Calculated properties

Intact adsorbed ZrCp(NMe2)3 on bare Mo(110) (coverage 0.89 per nm²) was studied in r2SCAN on r2SCAN+rVV10 geometries, where its post-adsorption work function φ equals 3.02 eV.
Cd incorporated on the Si sublattice in beta-N$_{4}$Si$_{3}$ was studied in HSE06, where its emission bandwidth at 300 K for electron capture by a center of charge -1 equals 0.69 eV.